Computed values

Crystal & Space group & System & Theory & Quadrupole coupling eQVzz/h of ¹⁴N [MHz] & Net spin on the atom (in its Voronoi cell) [electrons] \\
\hline
w-AlN & - & Be$_{\mathrm{Al}}$-Be$_{\mathrm{Al}}$ associate, charge -1, spin 1/2, about Cs symmetry, nucleus: N with 1 Be at 1.84 Å and 3 Al at 1.86 Å, 2.75 Å from the atom with the most spin & r2SCAN on HSE06 geometries & 0.52 & 0.077 \\
wurtzite GaN & P6$_3$mc & Rh$_{\mathrm{Ga}}$ defect, charge -1, spin 3/2, about C3v symmetry, nucleus: N with 3 Ga at 1.90 Å and 1 Rh at 2.13 Å, 2.13 Å from the atom with the most spin, mean of 4 alike & r2SCAN on HSE06 geometries & -0.47 & 0.178 \\
BN & F-43m & C on N's site next to a vacancy of B, charge -1, spin 1/2, about Cs symmetry, nucleus: N with 3 B at 1.50 to 1.52 Å, with the most spin, mean of 2 alike & r2SCAN on HSE06 geometries & 0.77 & 0.416 \\